crystal, space group, system, functional, remark, isotropic ²⁹Si hyperfine parameter A_iso [MHz], anisotropic ²⁹Si hyperfine constant b (A∥ = a + 2b) [MHz]
diamond cubic Si, Fd-3m, "interstitial Rh, charge +1, spin 1, about Td symmetry, nucleus: Si with 4 Si at 2.33 to 2.35 Å, 4.82 Å from the atom with the most spin, mean of 4 alike", r2SCAN on HSE06 geometries, the isotropic part lacks core polarization, 2.83, 0.26